{"compound": "Ti4AgIn", "space_group": "P4/mmm", "method": "DFT (r2SCAN)", "theoretical electronic band gap [eV]": 0.00}
{"compound": "Rb2AgLuF6", "space_group": "I4/m", "method": "hybrid DFT (HSE06)", "theoretical electronic band gap [eV]": 5.02}